DFT results

Mn2RuSi (F-43m), neutral Va(Si), Si-rich chemical potentials; DFT (r2SCAN); defect formation energy: 2.48 eV
AgInSeS (Cc), neutral Va(S), S-rich chemical potentials; r2SCAN+rVV10; defect formation energy: 1.97 eV
YIr4B4 (P42/n), neutral Va(Y), Y-rich chemical potentials; DFT (r2SCAN); defect formation energy: 4.35 eV
Li4GeO4 (Cmcm), neutral Va(O), 8g (0.2, 0.54, 0.25), oxygen-rich growth; DFT (r2SCAN); defect formation energy: 4.74 eV
beta-Mn-type Mo3Al2C, neutral Va(Al), Al-rich chemical potentials; DFT (r2SCAN); defect formation energy: 0.99 eV
AlTi7N8 (Fm-3m), neutral Va(Al), Al-rich chemical potentials; DFT (r2SCAN); defect formation energy: 1.10 eV
AgMg2InS4 (I-42m), neutral Va(Ag), Ag-rich chemical potentials; DFT (r2SCAN); defect formation energy: 1.77 eV
GdTiO3 (Pnma), neutral Gd vacancy, Gd-rich; r2SCAN+U; defect formation energy: 4.07 eV
cation-ordered rock-salt Li3NbO4, neutral Va(Nb), Nb-rich chemical potentials; DFT (r2SCAN); defect formation energy: 13.57 eV
Zr2Se (Pnnm), neutral Va(Se), 4g (0.18, 0.85, 0), selenium-rich growth; DFT (r2SCAN); defect formation energy: 4.51 eV
NiCo4VS8 (R3m), neutral Va(Co), Wyckoff position 3a at (0, 0, 0.24), Co-rich limit; DFT (r2SCAN); defect formation energy: 1.77 eV
Na2CuGaF7 (C2/c), neutral Na vacancy, site 4e at 0 0.23 0.25, Na-rich; DFT (r2SCAN); defect formation energy: 4.13 eV
Ni(VO)2(PO4)2·4H2O (I4/m), neutral Va(H), H-rich chemical potentials; r2SCAN+U; defect formation energy: 3.02 eV
PrCu4Al8 (I4/mmm), neutral Pr vacancy, Pr-rich; DFT (r2SCAN); defect formation energy: 2.61 eV
Ba3SrN2F2 (Cm), neutral Ba vacancy, site 2a at 0 0 0, Ba-rich; DFT (r2SCAN); defect formation energy: 2.88 eV
ordered GeSe0.5S0.5 (Pmc21), neutral Va(S), S-rich chemical potentials; r2SCAN+rVV10; defect formation energy: 2.54 eV